Calculated properties

With hybrid DFT (HSE06), we obtain for HfGe₂O₆ (C2/c) a volume of 14 Å³/atom. With DFT (r2SCAN), we obtain for CsLa₃O₅ (Pnma) a volume of 21 Å³/atom. With r2SCAN+U, we obtain for LiCr₂P₅O₁₆ (Pc) a volume of 13 Å³/atom. Calculations on Mg₅Hf₃ (P4/mmm) with DFT (r2SCAN) yield a volume of 22 Å³/atom. Calculations on ZrSnTe₄ (Cmc2₁) with DFT (r2SCAN) yield a volume of 34 Å³/atom. Calculations on PdAsTe (P2₁3) with DFT (r2SCAN) yield a volume of 22 Å³/atom. With DFT (r2SCAN), we obtain for Ac₂CdTl (Fm3̄m) a volume of 35 Å³/atom. Calculations on TlTi₄S₈ (R3̄m) with DFT (r2SCAN) yield a volume of 24 Å³/atom.